DFT results

With DFT (PBEsol), we obtain for MoW2O9 in Cmmm ((001) plane strained biaxially by +1.2%) a longest Mo bond length in the first coordination shell of 1.916 angstrom and a strain perpendicular to the (001) plane of -0.134 %.